DFT results

formula	space group	case	functional	remark	result
orthorhombic Ga4NP2Sb	Pmm2	Se_Sb defect, 1 of 4 replaced	LDA	doubtful: it includes the strain energy of another functional's geometry	substitutional energy -1.25 eV
Rb2RhF6	P-3m1	-	HSE12	doubtful	calculated largest eigenvalue gap in the neighborhood of the Fermi level 2.933 eV